Calculations on Na1 O6 Pb2 Ru1 (001) (P2_1/c) (d_slab = 12.1 Å) with DFT-HSE06 yield a calculated VBM–CBM gap of 0.00 eV. With DFT-PBEsol, we obtain for the Mn_i^0 defect in Co3 Mg1 Mn1 O8 (C2) (supercell size: 26 atoms, reference: pure elements) a formation energy E_f of -0.98 eV. Calculations on the Co_V defect in tetragonal spinel MnV2O4 (I4_1/amd) (1 out of 8) with DFT-PBEsol (remark: not the ground state) yield an average DOS within approximately ±0.4 eV of the Fermi level of 0.763 states/eV per atom, a spin polarization near the Fermi level of 68.25 %, a cell spin magnetic moment of 33.7 Bohr magnetons and a largest on-site spin moment of 3.872 Bohr magnetons. Calculations on Ag1 In1 Se1 Te1 (R3m) with HISS yield an average DOS within approximately ±0.4 eV of the Fermi level of 0.146 states/eV per atom. With DFT-r2SCAN, we obtain for a neutral Hf vacancy in Hf2Zr2Al3 (Cmmm) (28-atom cell) an average outward relaxation of the first-neighbor shell around the defect of -0.017 Å and a max. displacement of host atoms of 0.390 Å. With PBEsol+DMFT, we obtain for a (001)-oriented film of Rb1 Se2 Ti1 (~8 Å thick, indexed on the ordered crystal's axes, outermost Se replaced by S) a calculated VBM–CBM gap of 0.00 eV. Calculations on B1 Nb5 Si3 (P6_3/mcm) with DFT-r2SCAN yield an average DOS within approximately ±0.4 eV of the Fermi level of 0.429 states/eV per atom. With DFT-r2SCAN, we obtain for Au4 Ba1 Pd2 (100) (I4/mmm) (d_slab = 10.5 Å) a mean distance to the closest neighbouring atom of 2.803 Å, a z_max − z_min of the slab's atomic positions of 9.708 Å and a minimum interatomic distance of 2.702 Å. Calculations on the (100) surface of BaPtPdIn2 (P4/nmm) (9.5 Å film) with DFT-HSE06 yield a calculated VBM–CBM gap of 0.00 eV. Calculations on Mg1 Nb3 O8 (Cm) with DFT-PBEsol yield a heat of formation of -2.71 eV per atom. Calculations on Ag1 Au2 Ga1 Sc4 (R-3m) with DFT-HSE06 yield an average DOS within approximately ±0.4 eV of the Fermi level of 0.499 states/eV per atom. With mBEEF, we obtain for Sn substituting for In in Ti2InN (R-3m) (1 in 7) an average DOS within approximately ±0.4 eV of the Fermi level of 0.583 states/eV per atom. With AM05, we obtain for the Bi_Sb defect in Sb1 Sr4 Te3 (Pm-3m) (1 out of 4) (remark: doubtful: it includes the strain energy of another functional's geometry) a substitutional energy of 0.20 eV. Calculations on the (100) surface of RbK2NbO4 (I-42m) (14.8 Å film) with DFT-HSE06 yield an electron affinity (EA) of 1.81 eV. With DFT-HSE06, we obtain for a (110) film of V2MoMn (about 8 Å thick) a work function Φ of 4.77 eV. Calculations on Au1 C2 K1 (110) (P4/mmm) (d_slab = 14.9 Å) with HSE12 yield a calculated lowest direct band-gap energy E_dir of 3.127 eV. Calculations on the (101) surface of InGa2Te4 (I-42m) (16.3 Å film) with DFT-r2SCAN yield a surface energy γ of 0.24 J m-2. With EAM (force field), we obtain for the (001) surface of Ti4W (P21/m) (6.9 Å film) a surface energy γ of 1.46 J m-2. Calculations on a neutral Pd vacancy (site 2 of 3) in Pd5AuIn6 (P2/m) (24-atom cell, from the pure elements) with DFT-PBEsol yield a formation energy E_f of 0.94 eV. Calculations on C substituting for B in PdNi2B (Cmcm) (1 in 6) with DFT-r2SCAN yield a substitutional energy of 1.74 eV. With DFT-r2SCAN, we obtain for Br2 Hf15 Te10 (Cm) (distant dopant pair) (remark: doubtful) a pairwise interaction energy ΔE_int (positive = repulsive) of -0.021 eV. With PET-OMAD-S+D3(BJ) (machine-learned potential), we obtain for Al2 Ga1 In2 Sb5 (I-4m2) a lowest optical phonon frequency at Γ (imaginary shown as negative) of 38.26 cm-1. Calculations on Ge4 Hf1 Nb3 Pt4 (Pm) with MACE-MPA-0 (machine-learned potential) yield a bulk modulus B of 211 GPa. With MACE-MPA-0 (machine-learned potential), we obtain for the Vac_Te^0 defect (site 1 of 6) in Sc2 Te3 (P-1) (Sc-rich environment, 40 atoms per supercell) a formation energy E_f of 0.24 eV.